Calculated properties

Crystal; Space group; Functional; Result
SrCaU2O8; R-3m; r2SCAN meta-GGA; "average Bader volume of Sr 15.7 Å³; average Bader volume of Ca 11.4 Å³; average Bader volume of U 13.7 Å³; average Bader volume of O 13.0 Å³"
monoclinic AgGe2BO6; C2/c; r2SCAN meta-GGA; "average Bader volume of Ag 22.0 Å³; average Bader volume of Ge 7.5 Å³; average Bader volume of B 1.2 Å³; average Bader volume of O 14.6 Å³"
orthorhombic Ba6Ag5; Immm; r2SCAN meta-GGA; "average Bader volume of Ba 33.3 Å³; average Bader volume of Ag 41.4 Å³"
Mg2PdAu; Fm-3m; r2SCAN meta-GGA; "average Bader volume of Mg 5.6 Å³; average Bader volume of Pd 25.4 Å³; average Bader volume of Au 29.7 Å³"
monoclinic ThPo2I2; C2/m; r2SCAN+rVV10; "average Bader volume of Th 23.4 Å³; average Bader volume of Po 44.7 Å³; average Bader volume of I 45.6 Å³"
orthorhombic Ba2TeBr2F; Ibam; r2SCAN+rVV10; "average Bader volume of Ba 26.3 Å³; average Bader volume of Te 47.3 Å³; average Bader volume of Br 40.4 Å³; average Bader volume of F 14.8 Å³"
orthorhombic PtSi; Pnma; r2SCAN meta-GGA; "average Bader volume of Pt 19.7 Å³; average Bader volume of Si 10.5 Å³"
Ba3CuRu2O9; C2/m; r2SCAN+U; "average Bader volume of Ba 20.7 Å³; average Bader volume of Cu 8.8 Å³; average Bader volume of Ru 9.8 Å³; average Bader volume of O 11.8 Å³"